Simulation summary

With HSE06, we obtain for the (10-10) surface of WTiC2 [P31m, trigonal] (t_film = 5.9 Å) a DOS within ~0.2 eV of E_F of 0.417 states/eV per atom.